First-principles data

* AlCl3(ads) on NiAl(110) with Al/Ni termination: r2SCAN+rVV10//rev-vdW-DF2 (remark: the same calculation in rev-vdW-DF2 missed its lab check on binding energies) harmonic free energy of adsorption at 10 Pa and 200 °C -0.59 eV, harmonic free energy of adsorption at 10 Pa and 300 °C -0.34 eV, harmonic free energy of adsorption at 10 Pa and 400 °C -0.10 eV
* ZnInGaO4 (R3m), P on Ga's site, ordered model, charge +2, no free-carrier scattering, 1e20 defects/cm³, averaged over directions: HSE06 (partly with r2SCAN force constants) + T-matrix and Boltzmann transport (remark: the same calculation in r2SCAN missed its lab check on dopants that give free carriers; the defect's scattering is probably a little low; the real, disordered material conducts heat much less well) 300 K lattice thermal conductivity with phonon MFPs boundary-limited to 20 nm 5.04 W/m-K, 300 K lattice thermal conductivity with phonon MFPs boundary-limited to 100 nm 8.81 W/m-K, 300 K lattice thermal conductivity with phonon MFPs boundary-limited to 1000 nm 14.9 W/m-K
* AlRh (Pm-3m), substitutional N (N_Al) in the off-centre configuration: r2SCAN meta-GGA (remark: not checked against measurements) relative formation energy of N (most stable site = 0) under extreme Rh-rich conditions, at which a native defect forms at no energy cost 0.72 eV, relative formation energy of N (most stable site = 0) under extreme Al-rich conditions, at which a native defect forms at no energy cost 3.99 eV, ΔEf relative to the most stable N site (midpoint chemical potentials) 2.35 eV
* gas-phase DEA reaction BClI2 + e⁻ → BClI + I⁻: PBE0-D3(BJ)//ωB97X-D3(BJ) (remark: not checked against measurements) thermochemical threshold at 0 K 0.40 eV
* monoclinic (P21/c) Hf0.5Zr0.5O2 with Al on 3.12% of cation sites and F on 1.56% of anion sites, fully relaxed, single Zr16Hf15AlO63F SQS: r2SCAN+rVV10 lattice parameter β of the monoclinic cell 99.1 °, cell volume normalised by the number of cation sites 34.60 Å³
* alpha-Ge, substitutional H dopant, net charge -3, off-centre H in the optimised geometry, akin to an interstitial with an adjacent vacancy: DFT (PBEsol) (remark: rough, as its electronic state depends on the k-points) interatomic distance between H and the closest of the germanium atoms neighboring it or its unrelaxed position 1.58 Å, distance r(H–Ge) for the 2nd to 4th nearest of the Ge atoms adjacent to H or to its site before relaxation 2.52 Å
* an O vacancy with added 2 H near the interface of amorphous HfO2 on amorphous In3GaZn2O8, 0.0 Å into the amorphous HfO2 from interface 2: HSE06 hybrid DFT (remark: one site in one model; includes a wider rearrangement of the stack; a lower structure may be missing; the passivant doesn't stay bonded at the defect; a nearby site is lower; a lower state of another sort isn't counted; not checked against measurements) −ΔE for the capture of 2 free H atoms, EF at the VBM of a-In3GaZn2O8 9.74 eV, total binding energy with respect to 2 isolated H atoms (positive = stable), Fermi level at the middle of the a-In3GaZn2O8 band gap 7.48 eV, energy required to remove 2 H as free atoms, with EF at the CBM of amorphous In3GaZn2O8 5.22 eV
* c-CCCH2CH2CHCHCH2CH/Rh(211): rev-vdW-DF2 (remark: this method missed its lab check) E_form using CH4 gas and H2 gas as references 6.27 eV
* amorphous multicomponent oxide with In, Ga and Zn cations in a mole ratio of 1:1:2, O atom (bonded to 4 Zn; 2.92 Å from the defect) at interstitial H (charge +1; as a hydroxyl; nearest metals Zn at 2.5 Å, Zn at 2.6 Å, In at 2.8 Å, Zn at 2.8 Å and Zn at 2.9 Å): r2SCAN meta-GGA (remark: such values missed their lab check; a learned potential made the glass) ¹⁷O NMR quadrupolar coupling parameter C_Q -0.90 MHz, ηQ 0.82
* 3C-CSi, Cl dopant on a C site, 3C polytype, charge +2, spin 1/2, about Td symmetry, nucleus: Si with 3 C at 1.82 Å and 1 Cl at 2.31 Å, with the most spin, mean of 4 alike: HSE06 hybrid DFT (remark: the cell is far too small for this state; the isotropic part lacks core polarization) ²⁹Si A-tensor principal component of least magnitude -6.93 MHz, ²⁹Si principal hyperfine coupling constant (intermediate in magnitude) -6.93 MHz, ²⁹Si A-tensor eigenvalue of greatest magnitude -27.7 MHz
* surface reaction CH3NCH_ads → CH3N_ads + CH_ads on C54 TiSi2(111), Si termination: optB88-vdW//rev-vdW-DF2 (remark: the same calculation in rev-vdW-DF2 missed its lab check; the surface itself rearranges) activation energy from the adsorbed reactant 0.93 eV
* reaction H2* + F* → HF* + H* on Al-terminated γ-TiAl(110): optB88-vdW//rev-vdW-DF2 (remark: the same calculation in rev-vdW-DF2 missed its lab check; only an estimate, as no saddle converged) activation energy relative to the separately adsorbed reactants 1.33 eV